DFT results

r²SCAN+rVV10 on rescaled r²SCAN geometries gives the V_N–Br complex in NZr (Fm-3m, no. 225) (Br adjacent to 6 Zr and 12 N) (remark: not checked against measurements; the small cell strains the interstitial, raising its energy) a binding energy of interstitial Br to the vacancy (positive if they attract, without zero-point energy) of 5.99 eV and a binding energy of interstitial Br to the vacancy (positive if they attract, with zero-point energy from r2SCAN) of 5.99 eV.

r²SCAN+rVV10 on rescaled r²SCAN geometries gives bromine trapped by the vanadium vacancy in Si2V (P6222, no. 180) (Br coordinated by 4 V and 8 Si, one Si displaced from its lattice site onto the V sublattice) (remark: not checked against measurements; the lowest interstitial has a host atom off its site, which may take a high barrier to reach; in the undisturbed crystal it would dissolve less, bind to vacancies much more strongly and perhaps move faster) a binding energy of interstitial Br to the vacancy (positive if they attract, without zero-point energy) of 4.05 eV and a binding energy of interstitial Br to the vacancy (positive if they attract, with zero-point energy from r2SCAN) of 4.05 eV.

r²SCAN+rVV10 on rescaled r²SCAN geometries gives the V_Au–Br complex in Al2Au (Fm-3m, no. 225) (nearest neighbors of Br: 8 Al) (remark: not checked against measurements; the lowest interstitial has a host atom off its site, which may take a high barrier to reach; in the undisturbed crystal it would dissolve less, bind to vacancies much more strongly and perhaps move faster) a binding energy of interstitial Br to the vacancy (positive if they attract, without zero-point energy) of 3.24 eV and a binding energy of interstitial Br to the vacancy (positive if they attract, with zero-point energy from r2SCAN) of 3.25 eV.

r²SCAN gives Br trapped at a vacancy of N in Ta2N (P-31m) (the lowest of the inequivalent N sites, Br next to 6 Ta and 3 N) (remark: not checked against measurements; the lowest interstitial has a host atom off its site, which may take a high barrier to reach; in the undisturbed crystal it would dissolve less, bind to vacancies more strongly and perhaps move faster; the small cell strains the interstitial, raising its energy) a binding energy of interstitial Br to the vacancy (positive if they attract, without zero-point energy) of 2.31 eV and a binding energy of interstitial Br to the vacancy (positive if they attract, with zero-point energy) of 2.30 eV.

r²SCAN predicts that Br trapped at a vacancy of C in TaC (Fm-3m) (Br next to 6 Ta and 12 C) (remark: not checked against measurements; the small cell strains the interstitial, raising its energy) has a binding energy of interstitial Br to the vacancy (positive if they attract, without zero-point energy) of 5.59 eV and a binding energy of interstitial Br to the vacancy (positive if they attract, with zero-point energy) of 5.59 eV.